Calculations on InZnAsSe (space group #160) with HSE06 hybrid DFT yield a highest vibration at Γ, without the longitudinal shift, in HSE06 of 235 cm⁻¹, a strength of the strongest infrared line in HSE06 of 270 km/mol per formula unit, a strength per volume of all the infrared lines in HSE06 of 7.63 km/mol per Å³ and a share of the strongest infrared line in the strength of all, in HSE06 of 34 %.